1. MoVLiO4Cl (P2_1/m): r2SCAN+U mean Bader effective charge QB of Li 0.91 e, mean Bader effective charge QB of V 1.65 e, mean Bader effective charge QB of Mo 2.74 e, mean Bader effective charge QB of O -1.13 e, mean Bader effective charge QB of Cl -0.79 e